[HISS] Sr3Al2S6 [I4/mmm]: calculated lowest direct bandgap = 2.217 eV
[HSE06 hybrid DFT] trigonal LiYTe2 [P-3m1]: calculated lowest direct bandgap = 2.505 eV
[r2SCAN meta-GGA] CuAu-ordered Ga0.5Al0.5N, shear strain of +3.38% between the [100] and [001] directions: calculated lowest direct bandgap = 3.288 eV
[HSE06 hybrid DFT] orthorhombic ordered Ga0.2Al0.8N [Imm2], under uniaxial strain of -0.5% in the [100] direction: calculated lowest direct bandgap = 4.421 eV
[DFT-LDA] cubic AgBa2ReO6 [Fm-3m]: calculated lowest direct bandgap = 1.072 eV
[OFR2] stannite Cu2HgSiTe4 [I-42m] (remark: doubtful: the gap is so narrow that the bands may be crossed or inverted): calculated lowest direct bandgap = 0.134 eV
[DD-r²SCANH] 4H-tin(IV) sulfide, shear strain of +2.25% between the [1-100] and [0001] directions: calculated lowest direct bandgap = 2.618 eV [measured: unstrained SnS2 (CdI2 type, P-3m1): smallest direct gap 2.88 eV (single crystal, forbidden direct transitions, optical absorption)]
[HISS] tetragonal RaNaSF [P4/nmm]: calculated lowest direct bandgap = 4.508 eV, hole eff. mass (directional harmonic avg.) = 1.161 m_e, Hill shear modulus = 21.77 GPa, Hill Young's modulus EH = 55.59 GPa, c11 = 82.91 GPa, c12 = 16.72 GPa
[HSE06 hybrid DFT] PbPtO4 [I41md]: calculated lowest direct bandgap = 2.112 eV
[HSE06 hybrid DFT] orthorhombic GaAl3P2As2 [Amm2], P = 6 GPa: calculated lowest direct bandgap = 2.052 eV
[HISS+SOC] tetragonal MgZn4Se2Te3 [I-4m2]: calculated lowest direct bandgap = 2.143 eV
[HISS] tetragonal CuAgHgSiTe4 [I-4]: calculated lowest direct bandgap = 1.009 eV
[TPSSh] hexagonal KLiS [P-6m2]: calculated lowest direct bandgap = 3.641 eV
[HSE06 hybrid DFT] InGaAlAs3 [Cm]: calculated lowest direct bandgap = 1.389 eV
[HSE06 hybrid DFT] Li3PSe4 [Pmn21]: calculated lowest direct bandgap = 3.024 eV
[HISS] rhombohedral SnB2TiO6 [R-3], +1.6% biaxial strain parallel to (11-20), zero out-of-plane strain: calculated lowest direct bandgap = 3.935 eV